SrZn₂O₃ in Cmc2₁ was studied in r2SCAN meta-GGA, where its energy of formation equals -2.1 eV per atom.

A15 Nb₃Ge in Pm3̄n was studied in r2SCAN meta-GGA, where its energy of formation equals -0.3 eV per atom.

LaOsSi2 in P21/m was studied in r2SCAN meta-GGA, where its density equals 8.29 g/cm³, its energy above competing phases equals -34 meV/atom, its cohesive energy equals 6.14 eV/atom and its states at Fermi level equals 0.37 per eV per atom.

When GeO2 (P3121) is measured, the density is 4.228 g/cm³ (hexagonal, α-quartz type) and the cohesive energy is 4.9094 eV per atom (hexagonal, 0 K). Within r2SCAN meta-GGA, α-quartz GeO₂ is found to have a density of 4.25 g/cm³, an energy above competing phases of 58 meV/atom and a cohesive energy of 4.95 eV/atom.